Computed values

We ran PBE+D3(BJ) on trigonal ordered WS₀.₅Se₁.₅ in P3m1 (under biaxial strain of +1.5% in the (0001) plane) and found that its computed energy band gap is 0.77 eV.